Calculated properties

Q: What does DFT (PBEsol) give for RbTaSICl3 [P1] (remark: doubtful: the cell and its end members may not have kept one structure)?
A: The energy of mixing ΔE_mix (reference states: RbTaSCl4 and RbTaSI4, both in space group C2) is 9.987 meV per atom.